Calculated properties

Task: estimate the CCSD(T)//ωB97X-D3(BJ) result for the gas-phase dissociation BMe2(Me-amd) → BMe(Me-amd) + CH3 (Me-amd: N,N'-dimethylacetamidinato) (remark: not checked against measurements).
Answer: BDE(0 K) 3.45 eV

Task: estimate the r2SCAN-D4//ωB97X-D3(BJ) result for the gas-phase dissociation Ir(iPr-amd)(C2H4) → Ir(C2H4) + iPr-amd (iPr-amd: N,N'-diisopropylacetamidinato) (remark: not checked against measurements).
Answer: BDE(0 K) 3.70 eV

Task: estimate the CCSD(T)//ωB97X-D3(BJ) result for the gas-phase dissociation TeMe(NiPr2) → Te(NiPr2) + CH3 (remark: not checked against measurements).
Answer: BDE(0 K) 2.02 eV

Q: What does r2SCAN-D4//ωB97X-D3(BJ) give for the gas-phase dissociation Mg(SiMe3)Cl → Mg(SiMe3) + Cl (remark: not checked against measurements)?
A: The BDE(0 K) is 4.83 eV.